Calculated properties

Crystal & Case & Method & Remark & Result \\
\hline
B-doped Si (Fd-3m, 3.12 at.% substitutional B, 1.5×10²¹ cm⁻³) & periodic dopants in the neutral charge state, lattice vectors of the r2SCAN-relaxed undoped host, spin-orbit effects omitted & r²SCAN & not checked against measurements & E$_V$ − E$_F$ 0.396 eV; conduction band edge energy measured from the Fermi level 1.158 eV \\
InAs (F-43m) with Ge on 1.56% of the As sites (2.8×10²⁰ cm⁻³) & periodic array of neutral dopants, at the undoped r2SCAN+rVV10 lattice, no spin-orbit coupling & r²SCAN & not checked against measurements & energy of the VBM above the Fermi level for the undoped host at the same hole concentration, assuming rigid bands 0.115 eV; rigid-band DOS at E$_F$ of the host at the same p-type carrier concentration 3.7e+21 per eV per cm³ \\
SiGe:Ga (F-43m, N_Ga = 7.3×10²⁰ cm⁻³, 3.12% of Ge sites) & ordered alloy, neutral dopants in a periodic supercell, undoped r2SCAN lattice parameters, without SOC & HSE06 on r2SCAN geometries & not checked against measurements & E$_V$ − E$_F$ 0.289 eV; conduction band edge energy measured from the Fermi level 1.309 eV \\